* Rb$_{5}$H$_{3}$Cl$_{2}$(010) slab (C2/m), 4.3 Å thin film: HSE12s (remark: doubtful: it includes the strain energy of another functional's geometry) surface energy 0.15 J/m²